Formula	Space group	Case	Method	Remark	Ionization energy [eV]
Sb2S3	C2/m	sheet, 3 layers	HSE06@PBE	-	6.19
MoSeTe	P-3m1	sheet, 1 layer	HSE06@PBE	doubtful	5.60
antifluorite dipotassium oxide	-	(110) surface plane, 4.5 Å thick layer	DFT-PBEsol	-	2.29
Ga$_{2}$S$_{3}$ (gallium sesquisulfide)	R$\bar{3}$, No. 148	(11$\bar{2}$0) surface plane, 12.4 Å thick layer	r2SCAN+rVV10	doubtful: the cells may differ in a second way, such as a distortion that only some of them made, so their differences needn't come from the stated change	6.63